formula & symmetry & method & calculated energy gap [eV] \\
\hline
ZnCd3S2Se2 & Cmm2 & HSE06@PBE & 1.81 \\